Computed values

We ran PBE0-D3(BJ)//ωB97X-D3(BJ) on gaseous Zr(MeCp)(OMe)⁻ (doublet, anion of: methoxo(methylcyclopentadienyl)zirconium) (remark: a ground state's spin is unsure) and found that its electronic energy of the quartet relative to the doublet is -0.03 eV.

We ran B2GP-PLYP-D3(BJ)//ωB97X-D3(BJ) on gaseous Os(OH)2⁺ (doublet, cation of: dihydroxoosmium) (remark: a ground state's spin is unsure) and found that its electronic energy of the quartet relative to the doublet is 0.24 eV.